Relaxed structures from a DFT study of interstitial H near the interface of amorphous La2O3 on amorphous SiO2

They can include metastable forms and reference structures, such as a clean host or a free molecule. Learned potentials proposed many of the starting structures, and made any amorphous part.

A periodic cell (HLa36O124Si35, charge +1), relaxed in r2SCAN:
196
Lattice="11 0 0 0 11 0 0 0 26.0342" pbc="T T T"
O 4.515 5.84 0.005
Si 1.402 3.878 0.089
O 5.645 8.171 0.248
O 0.936 8.253 0.248
La 1.309 0.808 0.451
O 7.402 10.821 0.471
O 9.937 0.459 0.837
La 8.767 3.023 0.813
O 0.167 3.267 0.949
O 2.777 3.348 0.857
La 10.405 6.491 0.869
O 3.034 10.383 1.009
La 2.885 7.353 1.347
O 6.165 3.4 1.558
O 8.902 5.001 2.299
O 5.403 10.906 2.265
La 7.14 9.139 2.423
O 9.389 8.379 2.521
O 1.035 6.345 2.57
La 6.525 5.495 2.744
O 1.208 0.656 2.916
O 8.592 2.069 2.94
O 4.175 5.92 2.921
La 2.642 4.242 3.237
O 3.038 8.537 3.32
La 9.996 10.986 3.305
La 6.37 1.717 3.419
La 3.282 10.775 3.362
O 6.423 7.593 4.05
O 7.706 10.487 4.23
O 3.716 2.382 4.251
La 10.814 7.436 4.292
La 9.516 3.889 4.354
O 6.818 4.087 4.477
O 0.902 4.035 4.809
O 10.376 1.647 5.01
La 4.032 7.354 4.967
O 10.278 9.499 5.323
La 1.611 1.804 5.521
O 3.56 5.143 5.608
O 9.514 5.961 5.623
O 6.376 1.567 5.852
O 1.62 7.458 5.948
O 2.793 10.688 5.873
La 7.62 8.532 6.034
La 5.275 3.776 6.189
La 8.745 0.848 6.412
H 5.913 1.46 6.718
La 1.491 5.265 6.839
O 5.369 8.168 6.873
La 1.15 9.536 6.989
O 8.826 3.002 7.51
O 1.635 2.837 7.603
O 7.419 10.343 7.587
La 4.854 10.278 7.834
O 10.567 0.247 7.93
La 8.739 5.588 7.92
O 5.059 1.902 8.116
O 6.23 4.868 8.076
O 8.678 7.866 8.061
O 10.928 5.239 8.616
O 2.78 9.471 8.601
O 2.946 5.365 8.826
La 10.656 2.627 9.062
La 4.853 6.771 9.107
La 7.089 2.779 9.207
La 3.247 2.893 9.309
La 9.248 9.784 9.293
O 5.241 9.101 9.81
O 8.898 1.324 10.086
O 8.492 4.445 10.128
La 1.188 5.96 10.49
O 1.188 3.588 10.646
O 0.169 8.682 10.624
O 2.585 1.125 10.734
La 2.648 9.689 10.866
O 3.192 7.209 11.146
O 6.112 6.562 11.158
O 6.494 2.314 11.516
O 4.154 3.75 11.472
O 8.457 9.811 11.512
La 6.33 8.843 11.785
La 8.023 5.314 12.126
La 8.532 1.146 12.293
Si 5.37 3.108 12.358
O 4.698 10.452 12.444
La 2.01 2.497 12.488
O 10.638 6.204 12.621
La 4.256 6.04 12.819
La 10.274 8.731 12.752
O 0.041 1.442 13.067
O 1.915 4.99 13.139
O 1.542 9.715 13.12
O 5.994 4.365 13.152
O 4.576 2.025 13.329
O 8.843 3.359 13.277
O 8.168 7.565 13.389
Si 4.698 0.427 13.703
Si 0.564 5.584 13.808
O 5.67 7.653 13.945
O 9.514 10.688 14.069
Si 10.618 0.776 14.501
O 3.329 0.215 14.551
O 6.103 0.279 14.55
Si 7.129 7.714 14.637
Si 2.057 10.193 14.563
O 10.755 4.493 14.706
Si 9.465 3.487 14.756
O 0.972 6.83 14.839
O 0.873 0.071 15.285
O 9.96 2.042 15.332
O 3.516 6.303 15.394
O 2.538 8.869 15.383
O 7.357 9.131 15.412
O 8.294 4.083 15.724
O 7.443 6.574 15.746
Si 2.233 7.33 15.724
Si 6.707 10.523 15.876
O 5.662 4.738 16.168
Si 7.253 5.121 16.399
O 7.801 0.442 16.642
Si 4.246 5.383 16.585
O 3.135 4.264 16.948
O 5.462 10.271 16.88
O 2.08 7.273 17.338
O 0.978 2.869 17.727
O 4.493 6.397 17.821
Si 8.278 1.161 18.009
O 7.596 5.163 17.992
O 9.887 1.332 18.116
O 7.564 2.602 18.202
Si 2.391 3.509 18.174
Si 3.34 7.41 18.373
Si 5.184 9.872 18.417
O 3.906 8.9 18.463
O 3.414 2.358 18.649
Si 10.759 2.543 18.753
O 9.772 3.827 18.917
Si 8.15 3.946 18.907
O 6.515 9.137 19.032
O 4.833 0.203 19.272
O 7.834 0.333 19.31
O 1.977 4.531 19.371
Si 3.774 1.288 19.803
O 2.897 6.928 19.823
Si 7.61 9.897 19.967
O 0.383 2.171 20.211
O 9.066 9.207 20.179
O 2.437 0.519 20.292
O 7.64 4.091 20.435
Si 2.534 5.52 20.516
O 4.418 2.146 21.028
Si 1.106 1.009 21.089
O 3.866 4.803 21.077
O 0.366 8.219 21.129
O 0.038 10.811 21.179
Si 10.27 9.401 21.271
O 6.869 10.112 21.382
O 1.514 5.938 21.715
Si 4.409 3.522 21.875
Si 7.461 3.846 22.012
Si 1.367 7.502 22.184
O 2.893 8.113 22.189
O 5.884 3.86 22.404
O 1.637 1.56 22.522
O 8.045 2.404 22.497
O 9.553 9.344 22.708
O 8.132 5.036 22.863
Si 6.352 10.091 22.873
O 4.79 9.708 23.077
O 3.507 3.34 23.214
Si 3.892 8.387 23.408
O 6.434 0.554 23.563
O 0.832 7.799 23.682
O 7.196 9.026 23.75
Si 2.467 2.184 23.771
O 4.919 7.207 23.801
Si 7.598 1.671 23.882
Si 8.782 8.701 23.942
O 9.016 7.128 24.104
Si 8.3 5.686 24.33
O 8.866 0.889 24.541
O 1.379 2.956 24.717
O 0.96 10.387 24.665
O 3.391 1.309 24.774
O 3.037 8.708 24.762
Si 1.334 8.868 24.853
O 7.011 2.695 24.957
O 6.856 5.982 25.06
Si 5.506 6.879 25.305
O 9.255 9.349 25.34
O 9.198 4.896 25.371
La 4.904 3.578 25.713
Si 8.861 10.856 25.84
La 4.905 10.573 25.941
O 1.386 5.457 25.954

A periodic cell (HLa36O124Si35, charge +1), relaxed in r2SCAN:
196
Lattice="11 0 0 0 11 0 0 0 26.0342" pbc="T T T"
Si 1.43 3.867 0.04
La 4.861 10.5 0.005
O 4.614 5.821 0.096
O 5.762 8.145 0.267
O 0.898 8.153 0.337
La 1.334 0.834 0.476
O 7.388 10.893 0.559
La 8.716 2.992 0.722
O 9.957 0.487 0.797
O 2.765 3.28 0.816
La 10.443 6.247 0.786
O 0.127 3.438 0.904
O 3.006 10.406 1.096
O 6.112 3.352 1.439
La 2.838 7.133 1.405
O 8.79 5.029 2.143
La 7.154 9.011 2.391
O 5.382 10.624 2.418
O 0.942 6.13 2.559
La 6.422 5.401 2.689
O 8.58 2.081 2.804
O 9.407 8.64 2.794
O 1.264 0.918 2.926
O 4.064 5.744 2.938
La 6.282 1.712 3.241
La 10.035 0.058 3.285
La 2.634 3.875 3.309
O 2.766 8.343 3.407
La 3.15 10.653 3.509
O 6.355 7.519 3.983
O 4.031 2.258 4.074
La 9.523 3.921 4.233
La 0.126 7.595 4.191
O 6.863 4.064 4.437
O 7.731 10.327 4.481
O 0.911 3.677 4.871
O 0.292 9.855 4.92
H 7.057 10.949 4.889
La 3.996 7.12 4.97
O 10.023 1.653 5.069
O 6.407 1.331 5.57
O 3.549 4.876 5.612
O 9.859 5.87 5.592
La 1.176 1.504 5.799
O 1.755 7.329 6.031
O 2.976 10.718 6
La 5.298 3.402 6.115
La 7.425 8.412 6.125
La 8.506 1.034 6.639
La 1.423 5.112 6.773
O 5.272 8.124 6.858
La 1.299 9.403 7.054
O 8.714 3.148 7.586
O 7.357 10.23 7.579
O 10.611 0.155 7.72
O 1.467 2.776 7.733
La 4.861 10.481 7.723
La 8.787 5.6 7.82
O 8.872 7.907 7.886
O 6.252 4.938 8.057
O 5.037 1.991 8.214
O 10.911 5.233 8.62
O 2.815 9.777 8.661
O 2.891 5.389 8.84
La 4.83 6.776 9.059
La 10.556 2.832 9.247
La 9.338 9.779 9.212
La 6.969 2.994 9.292
La 3.168 2.933 9.359
O 5.219 9.122 9.783
O 8.827 1.335 9.986
O 8.589 4.5 10.16
La 1.188 6.079 10.46
O 0.156 8.599 10.534
O 1.165 3.672 10.736
O 2.616 1.21 10.874
La 2.815 9.791 10.898
O 6.145 6.558 11.115
O 3.21 7.267 11.129
O 8.511 9.81 11.432
O 4.178 3.795 11.503
O 6.518 2.386 11.585
La 6.37 8.847 11.693
La 8.513 1.131 12.225
La 8.045 5.35 12.158
Si 5.38 3.167 12.419
O 4.816 10.531 12.419
La 2.008 2.571 12.579
O 10.659 6.243 12.636
La 10.294 8.744 12.693
La 4.256 6.092 12.805
O 0.016 1.445 13.002
O 1.569 9.691 13.089
O 8.847 3.348 13.239
O 5.997 4.434 13.201
O 1.948 5.05 13.192
O 4.595 2.077 13.387
O 8.187 7.598 13.363
Si 4.742 0.468 13.707
Si 0.573 5.615 13.828
O 5.68 7.704 13.89
O 9.504 10.687 14.023
Si 10.606 0.781 14.441
O 3.352 0.199 14.504
Si 2.065 10.196 14.529
O 6.125 0.318 14.585
Si 7.131 7.737 14.599
Si 9.459 3.48 14.72
O 10.754 4.487 14.675
O 0.949 6.84 14.892
O 0.882 0.102 15.216
O 9.958 2.037 15.296
O 3.52 6.348 15.416
O 2.515 8.893 15.397
O 7.362 9.13 15.408
O 8.28 4.078 15.68
O 7.421 6.562 15.683
Si 2.222 7.354 15.75
Si 6.705 10.512 15.886
O 5.64 4.744 16.172
Si 7.239 5.117 16.356
Si 4.23 5.399 16.593
O 7.8 0.387 16.698
O 3.104 4.285 16.94
O 5.436 10.239 16.855
O 2.073 7.294 17.364
O 0.951 2.888 17.729
O 7.597 5.152 17.949
O 4.472 6.384 17.856
Si 8.274 1.138 18.044
O 9.883 1.322 18.128
O 7.552 2.58 18.18
Si 2.365 3.53 18.168
Si 3.328 7.41 18.404
Si 5.177 9.87 18.401
O 3.906 8.896 18.497
O 3.389 2.372 18.632
Si 10.743 2.542 18.76
O 9.743 3.815 18.934
Si 8.122 3.934 18.877
O 6.523 9.155 19.004
O 4.829 0.22 19.229
O 7.851 0.341 19.378
O 1.956 4.547 19.373
Si 3.758 1.288 19.768
O 2.873 6.939 19.857
Si 7.581 9.891 19.996
O 0.379 2.166 20.214
O 2.427 0.507 20.256
O 9.021 9.181 20.252
O 7.566 4.072 20.39
Si 2.505 5.524 20.533
O 4.399 2.137 21.001
Si 1.096 0.981 21.065
O 3.836 4.797 21.09
O 0.026 10.786 21.147
O 0.323 8.195 21.217
Si 10.242 9.394 21.321
O 6.768 10.06 21.38
O 1.488 5.92 21.744
Si 4.381 3.502 21.859
Si 7.425 3.836 21.97
Si 1.332 7.469 22.258
O 2.859 8.082 22.272
O 5.854 3.841 22.4
O 1.627 1.492 22.513
O 8.024 2.397 22.459
O 8.1 5.059 22.769
O 9.551 9.405 22.775
Si 6.297 10.064 22.889
O 3.48 3.29 23.197
O 4.745 9.678 23.163
O 6.399 0.543 23.536
Si 3.859 8.348 23.491
O 7.169 9.009 23.749
Si 7.564 1.656 23.838
Si 2.45 2.123 23.757
O 0.81 7.743 23.765
O 4.899 7.171 23.862
Si 8.754 8.71 23.969
O 9.009 7.133 24.074
Si 8.309 5.673 24.245
O 8.81 0.872 24.538
O 1.358 2.906 24.697
O 3.374 1.259 24.768
O 0.947 10.316 24.766
O 6.976 2.701 24.89
O 3.021 8.641 24.866
O 6.885 5.943 25.018
Si 1.31 8.796 24.959
O 9.236 4.827 25.212
Si 5.563 6.854 25.335
O 9.161 9.337 25.401
La 4.877 3.567 25.604
O 1.513 5.44 25.849
Si 8.828 10.873 25.867

A periodic cell (HLa36O124Si35, charge +1), relaxed in r2SCAN:
196
Lattice="11 0 0 0 11 0 0 0 26.0342" pbc="T T T"
O 4.504 5.827 0.028
Si 1.352 3.883 0.224
O 5.799 8.108 0.235
O 0.907 8.228 0.294
La 1.373 0.784 0.45
O 7.437 10.874 0.498
O 9.984 0.466 0.749
La 8.645 2.981 0.745
La 10.219 6.547 0.783
O 2.773 3.423 0.941
O 3.089 10.363 1.011
O 0.126 3.274 1.108
O 6.063 3.321 1.447
La 2.694 7.008 1.369
O 8.765 5.038 2.071
La 7.248 9.059 2.374
O 5.436 10.65 2.357
O 9.505 8.426 2.516
O 0.647 6.06 2.562
La 6.511 5.455 2.68
O 1.328 0.617 2.867
O 8.669 2.113 2.893
O 4.173 5.997 2.923
La 10.08 0.038 3.222
La 3.41 3.847 3.354
O 2.498 8.281 3.382
La 3.27 10.51 3.364
La 6.477 1.578 3.549
La 10.386 4.007 3.688
O 6.498 7.575 4.046
O 6.018 3.949 4.186
La 0.165 7.61 4.208
O 7.817 10.437 4.235
O 3.932 1.837 4.377
O 1.542 3.752 4.642
O 10.579 1.861 4.846
La 4.016 7.281 4.99
O 10.72 9.803 5.186
O 10.219 5.632 5.481
La 1.747 1.588 5.577
O 3.763 5.121 5.715
O 6.819 1.731 5.903
La 7.487 8.673 5.963
O 2.915 10.441 5.984
O 1.775 7.379 6.089
La 9.054 1.107 6.278
La 5.373 3.527 6.36
La 1.562 5.12 6.724
O 5.359 8.247 6.833
H 6.901 0.438 6.98
La 1.133 9.408 7.099
O 7.271 10.656 7.497
O 1.712 2.753 7.624
O 9.047 3.042 7.632
La 8.954 5.565 7.733
O 8.818 8.004 7.769
La 4.662 10.376 7.816
O 10.608 0.268 7.939
O 6.447 4.884 7.996
O 5.04 1.906 8.304
O 0.036 5.277 8.579
O 2.684 9.714 8.73
O 3.034 5.348 8.877
La 4.945 6.742 9.031
La 10.763 2.615 9.163
La 7.205 2.787 9.179
La 9.301 9.861 9.305
La 3.276 2.907 9.416
O 5.258 9.061 9.723
O 8.956 1.317 10.133
O 8.575 4.517 10.069
La 1.25 5.984 10.46
O 0.088 8.818 10.581
O 1.208 3.668 10.732
O 2.533 1.186 10.879
La 2.622 9.761 10.969
O 6.122 6.557 11.107
O 3.182 7.292 11.19
O 6.523 2.429 11.5
O 8.421 9.832 11.492
O 4.138 3.804 11.561
La 6.295 8.842 11.721
La 8.041 5.326 12.064
La 8.498 1.158 12.325
Si 5.397 3.172 12.391
O 4.721 10.501 12.417
La 2.007 2.571 12.602
O 10.644 6.262 12.612
La 4.239 6.076 12.823
La 10.221 8.759 12.752
O 0.024 1.464 13.076
O 6.019 4.429 13.181
O 1.915 5.049 13.193
O 1.479 9.708 13.169
O 8.837 3.377 13.259
O 4.632 2.058 13.354
O 8.136 7.581 13.371
Si 4.704 0.454 13.695
Si 0.545 5.641 13.817
O 5.633 7.706 13.913
O 9.503 10.708 14.088
O 3.306 0.241 14.502
Si 10.602 0.808 14.512
O 6.09 0.276 14.565
Si 7.09 7.728 14.613
Si 2.03 10.221 14.585
Si 9.44 3.519 14.743
O 10.722 4.538 14.694
O 0.933 6.884 14.862
O 0.867 0.126 15.306
O 9.936 2.077 15.333
O 3.481 6.334 15.416
O 2.525 8.911 15.42
O 7.329 9.124 15.423
O 8.252 4.097 15.701
O 7.375 6.575 15.715
Si 2.202 7.367 15.743
Si 6.68 10.514 15.89
O 5.604 4.738 16.169
Si 7.198 5.124 16.372
Si 4.193 5.389 16.597
O 7.787 0.414 16.66
O 5.426 10.288 16.892
O 3.079 4.266 16.954
O 2.039 7.296 17.354
O 0.909 2.896 17.751
O 4.439 6.385 17.849
Si 8.24 1.156 18.02
O 7.545 5.163 17.966
O 9.847 1.335 18.142
O 7.513 2.595 18.166
Si 2.335 3.516 18.184
Si 3.297 7.417 18.391
Si 5.146 9.884 18.427
O 3.878 8.901 18.475
O 3.338 2.343 18.654
Si 10.7 2.555 18.784
Si 8.072 3.941 18.887
O 9.693 3.825 18.956
O 6.485 9.151 19.027
O 4.769 0.205 19.292
O 7.788 0.349 19.336
O 1.942 4.538 19.387
Si 3.707 1.29 19.822
O 2.838 6.947 19.84
Si 7.576 9.901 19.974
O 0.329 2.185 20.242
O 9.037 9.221 20.191
O 2.378 0.533 20.35
O 7.498 4.07 20.395
Si 2.489 5.534 20.529
O 4.347 2.166 21.035
Si 1.042 1.029 21.138
O 3.833 4.835 21.086
O 0.345 8.234 21.164
O 10.978 10.827 21.229
Si 10.234 9.403 21.296
O 6.818 10.079 21.385
O 1.458 5.93 21.726
Si 4.335 3.538 21.886
Si 7.379 3.818 21.976
Si 1.327 7.487 22.22
O 2.864 8.069 22.233
O 7.981 2.371 22.427
O 5.815 3.835 22.438
O 1.544 1.593 22.58
O 9.507 9.303 22.725
O 8.085 5.015 22.788
Si 6.293 10.065 22.873
O 4.74 9.673 23.103
O 3.398 3.384 23.208
Si 3.871 8.335 23.447
O 6.375 0.535 23.544
O 0.797 7.765 23.724
Si 7.565 1.633 23.82
Si 2.395 2.22 23.816
O 4.926 7.173 23.816
O 7.148 9.02 23.762
Si 8.723 8.669 23.95
O 8.929 7.091 24.126
Si 8.262 5.608 24.278
O 8.829 0.832 24.464
O 0.993 10.343 24.686
O 3.371 1.356 24.786
O 1.335 2.949 24.838
O 3.03 8.614 24.816
O 7 2.673 24.887
Si 1.335 8.82 24.9
O 6.813 5.842 25.028
O 9.206 4.808 25.263
Si 5.524 6.827 25.314
O 9.207 9.31 25.354
La 4.884 3.548 25.613
Si 8.872 10.854 25.804
O 1.297 5.45 25.985
La 4.963 10.492 26.001

A periodic cell (HLa36O124Si35, charge -1), relaxed in r2SCAN:
196
Lattice="11 0 0 0 11 0 0 0 26.0342" pbc="T T T"
La 4.932 10.477 0.043
Si 1.377 3.891 0.075
O 5.72 8.109 0.25
O 0.949 8.223 0.301
La 1.39 0.856 0.534
O 7.459 10.794 0.51
O 10.012 0.441 0.777
La 8.735 2.996 0.753
O 2.745 3.332 0.83
O 0.135 3.293 0.924
La 10.335 6.474 0.885
O 3.044 10.398 1.102
La 2.818 7.112 1.393
O 6.103 3.28 1.518
O 8.798 4.998 2.149
O 5.436 10.673 2.317
O 0.916 6.166 2.548
O 9.509 8.32 2.516
La 7.243 9.027 2.474
O 8.612 2.062 2.807
La 6.474 5.356 2.761
O 4.112 5.794 2.915
O 1.336 0.885 2.991
La 10.059 0.042 3.266
La 2.759 3.893 3.323
O 2.716 8.349 3.399
La 6.39 1.562 3.461
La 3.285 10.616 3.522
O 6.459 7.441 4.001
O 4.06 2.224 4.126
La 9.62 3.931 4.195
La 0.16 7.582 4.228
O 7.924 10.37 4.273
O 6.959 4.078 4.521
O 0.985 3.746 4.798
O 10.113 1.695 4.998
La 4.027 7.21 4.983
O 0.126 9.795 4.984
H 5.167 9.715 5.162
O 3.556 4.94 5.577
O 9.99 5.8 5.632
La 1.266 1.566 5.681
O 6.374 1.513 5.796
La 7.284 8.554 6.047
O 2.812 10.793 6.016
O 1.778 7.387 6.079
La 5.324 3.519 6.184
La 8.501 0.952 6.437
La 1.412 5.148 6.747
O 5.299 7.85 6.993
La 1.197 9.449 7.105
La 4.798 10.576 7.508
O 8.749 3.057 7.565
O 7.299 10.322 7.635
O 1.477 2.791 7.684
O 10.518 0.153 7.809
La 8.757 5.582 7.766
O 8.752 7.898 7.803
O 6.243 4.826 8.105
O 4.937 1.95 8.252
O 10.876 5.227 8.592
O 2.83 9.797 8.614
O 2.863 5.383 8.836
La 4.836 6.759 9.044
La 10.544 2.75 9.15
La 6.992 2.848 9.225
La 9.185 9.773 9.172
La 3.146 2.954 9.34
O 5.187 9.101 9.852
O 8.836 1.316 10.059
O 8.545 4.455 10.12
La 1.138 6.067 10.417
O 0.042 8.486 10.487
O 1.12 3.652 10.722
La 2.929 9.803 10.836
O 2.623 1.203 10.873
O 6.146 6.539 11.148
O 3.169 7.259 11.15
O 4.149 3.798 11.521
O 8.489 9.803 11.457
O 6.504 2.396 11.568
La 6.368 8.823 11.705
La 8.028 5.308 12.092
La 8.494 1.119 12.246
Si 5.368 3.169 12.41
O 4.853 10.543 12.429
La 1.98 2.561 12.539
O 10.667 6.22 12.643
La 10.297 8.724 12.633
La 4.241 6.083 12.775
O 10.992 1.431 13.007
O 1.587 9.7 13.048
O 5.99 4.425 13.206
O 1.952 5.014 13.229
O 8.831 3.341 13.263
O 4.598 2.08 13.397
O 8.199 7.569 13.375
Si 4.752 0.477 13.712
Si 0.574 5.594 13.833
O 5.682 7.681 13.92
O 9.505 10.658 14.049
Si 10.602 0.761 14.442
O 3.37 0.18 14.512
Si 2.073 10.189 14.491
O 6.133 0.333 14.603
Si 7.142 7.719 14.6
Si 9.46 3.468 14.73
O 10.75 4.477 14.697
O 0.95 6.818 14.907
O 0.897 0.09 15.201
O 9.963 2.023 15.308
O 3.529 6.341 15.414
O 2.516 8.881 15.365
O 7.362 9.121 15.411
O 8.294 4.066 15.714
O 7.438 6.567 15.716
Si 2.229 7.347 15.735
Si 6.726 10.511 15.882
O 5.658 4.738 16.186
Si 7.256 5.117 16.369
Si 4.25 5.406 16.586
O 7.831 0.386 16.686
O 5.468 10.257 16.876
O 3.127 4.295 16.957
O 2.093 7.31 17.355
O 0.98 2.887 17.737
O 4.498 6.403 17.841
Si 8.3 1.144 18.026
O 7.607 5.156 17.968
O 9.909 1.325 18.132
O 7.579 2.586 18.173
Si 2.392 3.532 18.179
Si 3.349 7.42 18.391
Si 5.2 9.879 18.415
O 3.926 8.906 18.499
O 3.417 2.373 18.635
Si 10.768 2.547 18.764
O 9.769 3.822 18.924
Si 8.146 3.934 18.883
O 6.54 9.156 19.022
O 4.847 0.222 19.253
O 7.862 0.351 19.356
O 1.978 4.541 19.389
Si 3.781 1.299 19.785
O 2.894 6.936 19.837
Si 7.62 9.902 19.985
O 0.396 2.179 20.221
O 9.073 9.2 20.186
O 2.445 0.526 20.268
O 7.608 4.057 20.401
Si 2.532 5.533 20.538
O 4.421 2.156 21.006
Si 1.12 1.004 21.086
O 3.868 4.813 21.085
O 0.055 10.802 21.143
O 0.359 8.208 21.169
Si 10.275 9.402 21.283
O 6.855 10.087 21.386
O 1.509 5.94 21.737
Si 4.403 3.519 21.876
Si 7.457 3.812 21.985
Si 1.36 7.5 22.238
O 2.889 8.096 22.226
O 5.884 3.845 22.389
O 1.648 1.528 22.522
O 8.041 2.365 22.453
O 9.548 9.395 22.711
O 8.15 5.01 22.795
Si 6.333 10.078 22.882
O 4.778 9.684 23.069
O 3.488 3.322 23.193
Si 3.893 8.369 23.447
O 6.411 0.551 23.539
O 0.831 7.816 23.727
Si 2.458 2.168 23.786
O 4.925 7.188 23.81
O 7.197 9.028 23.752
Si 7.596 1.642 23.853
Si 8.783 8.698 23.926
O 9.012 7.121 23.988
Si 8.328 5.669 24.264
O 8.848 0.838 24.512
O 1.361 2.958 24.697
O 1.006 10.388 24.729
O 3.396 1.315 24.788
O 3.056 8.681 24.808
O 7.02 2.696 24.896
Si 1.354 8.866 24.928
O 6.889 5.955 24.995
O 9.249 4.884 25.276
Si 5.54 6.831 25.304
O 9.266 9.307 25.334
La 4.889 3.499 25.712
Si 8.898 10.829 25.838
O 1.396 5.465 25.91
O 4.559 5.781 26.027

A periodic cell (HLa36O124Si35, charge -1), relaxed in r2SCAN:
196
Lattice="11 0 0 0 11 0 0 0 26.0342" pbc="T T T"
Si 1.318 3.878 0.069
La 4.873 10.4 0.083
O 5.679 8.046 0.218
O 0.919 8.165 0.323
La 1.287 0.839 0.457
O 7.365 10.812 0.559
O 9.935 0.382 0.82
La 8.653 2.967 0.772
O 2.688 3.361 0.841
O 0.066 3.259 0.886
La 10.278 6.426 0.914
O 2.974 10.421 1.062
La 2.778 6.94 1.366
O 6.14 3.248 1.538
O 8.748 4.961 2.177
O 5.365 10.465 2.429
La 7.238 8.932 2.46
O 0.84 5.997 2.598
O 9.521 8.262 2.588
O 8.627 2.014 2.836
O 1.231 0.898 2.855
La 6.478 5.232 2.916
O 4.118 5.683 2.857
La 10.052 0.029 3.328
O 2.638 8.213 3.35
La 2.769 3.742 3.35
La 6.362 1.443 3.49
La 3.075 10.599 3.461
O 4.08 2.024 3.856
O 6.407 7.453 4.05
La 9.761 3.848 4.139
La 0.231 7.537 4.216
O 7.857 10.289 4.309
O 6.973 3.877 4.605
O 1.07 3.54 4.925
La 4.009 7.171 4.937
O 0.391 9.81 4.924
O 10.085 1.647 5.089
O 3.666 4.936 5.532
O 10.049 5.702 5.593
O 6.162 1.291 5.873
O 3.13 10.392 5.869
La 1.205 1.453 5.997
O 1.825 7.288 6.123
La 7.368 8.582 6.088
La 5.314 3.457 6.314
La 8.428 1.081 6.555
H 3.301 2.335 6.814
La 1.508 5.027 6.79
O 5.246 8.124 6.869
La 1.403 9.395 7.045
O 10.543 0.009 7.612
La 4.864 10.73 7.563
O 8.64 3.119 7.678
La 8.837 5.6 7.696
O 7.394 10.313 7.672
O 8.825 7.9 7.764
O 1.107 2.758 7.878
O 6.287 5 8.066
O 5.171 1.999 8.535
O 10.944 5.348 8.609
O 2.721 10.551 8.612
O 2.953 5.287 8.793
La 4.857 6.749 8.97
La 9.327 9.789 9.12
La 3.058 2.718 9.295
La 10.441 2.966 9.417
La 6.971 3.06 9.404
O 5.042 9.154 9.761
O 8.825 1.347 10.095
O 8.658 4.619 10.209
La 1.242 6.083 10.418
O 0.258 8.63 10.469
O 1.193 3.709 10.797
La 2.852 9.887 10.781
O 3.229 7.266 11.037
O 2.633 1.228 11.056
O 6.169 6.584 11.086
O 8.528 9.786 11.407
O 4.207 3.797 11.499
La 6.355 8.879 11.576
O 6.562 2.413 11.698
La 8.065 5.402 12.185
La 8.49 1.092 12.271
O 4.905 10.604 12.382
Si 5.386 3.206 12.455
La 2.028 2.646 12.637
O 10.695 6.283 12.647
La 10.35 8.772 12.605
La 4.281 6.138 12.721
O 0.023 1.451 12.982
O 1.633 9.683 13.061
O 8.884 3.371 13.227
O 5.991 4.491 13.229
O 2.007 5.128 13.203
O 4.609 2.125 13.448
O 8.234 7.636 13.358
Si 4.79 0.506 13.687
Si 0.614 5.653 13.824
O 5.708 7.763 13.834
O 9.569 10.655 14.048
Si 10.652 0.782 14.421
O 3.43 0.165 14.501
Si 2.12 10.198 14.494
O 6.177 0.358 14.575
O 10.826 4.476 14.645
Si 7.15 7.778 14.558
Si 9.512 3.49 14.694
O 0.97 6.843 14.931
O 0.957 0.137 15.181
O 9.993 2.042 15.282
O 3.569 6.365 15.411
O 2.541 8.901 15.395
O 7.369 9.146 15.417
O 7.412 6.587 15.647
O 8.351 4.123 15.668
Si 2.263 7.362 15.746
Si 6.737 10.543 15.873
O 5.689 4.736 16.183
Si 7.284 5.144 16.334
Si 4.279 5.407 16.575
O 7.848 0.406 16.68
O 3.15 4.292 16.926
O 5.471 10.301 16.859
O 2.122 7.299 17.364
O 1.004 2.88 17.721
O 4.523 6.387 17.845
O 7.651 5.189 17.932
Si 8.31 1.169 18.019
O 9.921 1.334 18.126
O 7.605 2.621 18.131
Si 2.407 3.548 18.158
Si 3.382 7.414 18.393
Si 5.206 9.902 18.394
O 3.954 8.903 18.472
O 3.429 2.401 18.648
Si 10.787 2.556 18.748
O 9.801 3.843 18.888
Si 8.178 3.962 18.852
O 6.553 9.196 19.003
O 4.833 0.232 19.24
O 1.974 4.581 19.34
O 7.853 0.4 19.357
Si 3.771 1.307 19.786
O 2.934 6.947 19.847
Si 7.6 9.953 19.992
O 0.396 2.19 20.214
O 9.045 9.249 20.224
O 2.429 0.531 20.252
O 7.652 4.056 20.376
Si 2.525 5.541 20.519
O 4.408 2.139 21.023
Si 1.115 1.014 21.085
O 3.834 4.789 21.078
O 0.305 8.215 21.193
O 0.044 10.819 21.179
Si 10.245 9.428 21.325
O 6.799 10.134 21.373
O 1.483 5.944 21.701
Si 4.404 3.516 21.873
Si 7.472 3.803 21.96
Si 1.316 7.488 22.238
O 2.827 8.124 22.217
O 5.895 3.864 22.331
O 8.021 2.345 22.449
O 1.658 1.548 22.512
O 8.178 4.983 22.782
O 9.522 9.412 22.756
Si 6.274 10.098 22.871
O 4.718 9.707 23.061
O 3.518 3.324 23.213
Si 3.845 8.381 23.429
O 6.363 0.56 23.547
O 0.801 7.74 23.743
O 7.138 9.031 23.72
Si 2.462 2.182 23.783
O 4.89 7.203 23.752
Si 7.552 1.646 23.855
Si 8.716 8.696 23.937
O 8.95 7.12 23.989
Si 8.288 5.653 24.255
O 8.78 0.835 24.557
O 1.348 2.968 24.678
O 0.925 10.309 24.713
O 3.364 1.31 24.796
O 3.019 8.655 24.809
O 6.976 2.718 24.879
O 6.82 5.91 24.929
Si 1.312 8.8 24.943
Si 5.482 6.794 25.241
O 9.185 4.886 25.303
O 9.139 9.286 25.376
La 4.856 3.463 25.763
O 1.306 5.452 25.904
O 4.464 5.741 25.907
Si 8.804 10.815 25.878
